Formula & Space group & System & Method & Remark & Result \\
\hline
cubic BN & - & vacancy-magnesium pair (V$_\text{N}$–Mg$_\text{B}$), charge +1, spin 1/2, about C3v symmetry, nucleus: B with 4 N at 1.55 to 1.57 Å, 2.56 Å from the atom with the most spin, mean of 3 alike & r2SCAN on HSE06 geometries & - & Voronoi atomic spin population ρ 0.003 electrons \\
the reaction Me-amd* → CH3NC(CH3)NCH2* + H* on Sc/Si-terminated ScSi(010) (axes c < a < b) & - & Me-amd: N,N'-dimethylacetamidinate & rev-vdW-DF2 & this method missed its lab check & E$_{TS}$ − E$_{IS}$, with the adsorbed reactant as initial state 1.42 eV \\
cubic O$_{3}$Y$_{2}$ & #206 & fluorine-calcium pair (F$_\text{O}$–Ca$_\text{Y}$), charge +1, spin 1/2, on the Y site with 6 O at a mean 2.28 Å, about C1 symmetry, nucleus: O with 3 Y at 2.31 to 2.55 Å and 1 Ca at 2.48 Å, with the most spin & HSE06 hybrid DFT & - & ¹⁷O principal hyperfine coupling constant (smallest in magnitude) 78.9 MHz; oxygen-17 hyperfine interaction tensor eigenvalue with the middle absolute value 80.2 MHz; ¹⁷O principal hyperfine coupling constant (largest in magnitude) -268 MHz; core contribution to the ¹⁷O Fermi contact term 98.8 MHz \\
clean Pt(111) & - & reaction AlMe3 → AlMe2* + Me* (dissociative adsorption), surface supercell of 1.07 nm² & r2SCAN+rVV10 & its electronic state is in doubt; other bonds change too; the saddle covers only a later part of the step & Bader charge of reacting Pt (TS) -0.04 e; Bader charge of reacting Al (TS) 2.27 e; Bader charge of reacting C (TS) -0.13 e \\
reaction Ru(C2H5)Cp(CO)2* → RuCp(CO)2* + C2H5* on Ru(10-15) precovered with 8.9 NH per nm² & - & A = 1.69 nm² & rev-vdW-DF2 & - & d$_{TS}$(Ru-C), breaking bond 2.80 angstrom; magnitude of the imaginary frequency at the transition state in the rigid-slab approximation 208 1/cm; net charge on the adsorbate at the saddle point (Bader partitioning) -0.99 e; ZPE(TS) − ZPE(reactant state) -0.07 eV \\
Ti3SiC2 & P63/mmc & H trapped at a vacancy of Ti, the lowest of the inequivalent Ti sites, H next to 3 Ti, one Si atom moved from its own site to a site of Ti & r2SCAN meta-GGA & rough, from a coarse k-mesh & Ω$_{rel}$ -1.7 Å3 \\
amorphous In-Ga-O with In:Ga = 2:1 & - & Ga atom (with a share of the trapped electrons; neighbours O at 1.88, 1.94 and 1.95 Å; nearest metal In at 2.73 Å; 1.62 Å from the defect) at an O vacancy holding one H (charge -1; as H on metal; the missing O was bonded to 2 In and 1 Ga; nearest metals Ga at 1.6 Å, In at 1.9 Å, In at 2.4 Å, In at 3.1 Å and Ga at 3.1 Å) & HSE06 on r2SCAN geometries & such values missed their lab check; a learned potential made the glass; metals trap two of the electrons, and in HSE06 such forms are almost never as stable as charge +1 & ⁷¹Ga C_Q -23.1 MHz; quadrupole asymmetry parameter η 0.18 \\
cubic diamond (C) & - & substitutional iridium (Ir$_\text{C}$), defect charge of -1 & HSE06 hybrid DFT & from a small supercell, whose images affect the defect strongly; the force constants are rough & on-site spring constant k$_{min}$ of iridium in the most compliant direction 55.6 eV/Å²; middle eigenvalue of the on-site force-constant matrix of Ir 55.6 eV/Å²; largest eigenvalue of the on-site force-constant matrix of Ir 67.5 eV/Å² \\
CSi & #216 & substitutional S on the C site at the C core of a Lomer dislocation, Burgers vector 1/2⟨110⟩, line along ⟨110⟩, glide plane (001), core structure: 5/7 ring, one defect per 12.3 Å of line & HSE06 on r2SCAN geometries & the same calculation in r2SCAN missed its lab check in Si; the crystal between the cell's cores is strongly sheared & segregation energy to the dislocation with E$_{F}$ at VBM + 0.34 eV, sign chosen so that positive means attraction 1.06 eV; segregation energy to the dislocation with E$_{F}$ at VBM + 2.18 eV, sign chosen so that positive means attraction 1.38 eV \\
SiH$_{2}$I$_{2}$* → SiHI$_{2}$* + H* on Si-terminated NbSi$_{2}$(10$\bar{1}$2) with 13.7 Si/nm² preadsorbed & - & A = 1.53 nm² & harmonic transition-state theory on RPBE//rev-vdW-DF2 & the layer has a lower arrangement that the search missed & log10 of the backward rate constant in site⁻¹ s⁻¹ at 300 °C and unit coverages 0.6; reactive sticking coefficient at 300 °C (log10) -12.3 \\
SiHCl2 adsorbed on Ni-terminated δ-Ni2Si(100) (axes b < a < c) precovered with 2.9 PF3 per nm² & - & 1.05 nm² cell & rev-vdW-DF2 & the layer rearranges into a higher form than its reference, and a lower one may exist & shortest interfacial Si–Ni bond, adsorbate Si to surface Ni 2.23 angstrom; shortest interfacial H–Ni bond, adsorbate H to surface Ni 1.61 angstrom; shortest interfacial Cl–Ni bond, adsorbate Cl to surface Ni 2.32 angstrom; longest Cl-Si bond length in the adsorbate 2.19 angstrom; d(Si–H) in the adsorbate 1.66 angstrom \\
clean Ni(111) & - & N atom (in H3N2; bonded to H and N, and to 2 Ni of the surface) of the adsorbed product of the step N2H4 → NHNH2* + H* (N2H4 dissociates at a bond to H), adsorbed at an areal density of 1.20/nm² & PBEsol ΔSCF on r2SCAN+rVV10 geometries & not checked against measurements; the product may have lower forms & N 1s CLS (reference: N bonded to 2 H and N in N$_{2}$H$_{4}$ gas, adsorbate-free surface WF added) -1.60 eV \\